Within DFT-r2SCAN, ZrNb2Mo2 in Cmcm is found to have a λ_dip (reflectance) of 390 nm and a reflectance at the dip of 52 %.

Au1 Pd2 Ti1 in #123 was studied in DFT-r2SCAN, where its λ_dip (reflectance) equals 530 nm and its reflectance at the dip equals 52 %.

Within DFT-r2SCAN, Ba2 In1 Sn6 in #164 is found to have a λ_dip (reflectance) of 480 nm and a reflectance at the dip of 58 %.

Cu1 Se2 Zn1 in #8 was studied in DFT-r2SCAN, where its λ_dip (reflectance) equals 550 nm and its reflectance at the dip equals 5 %.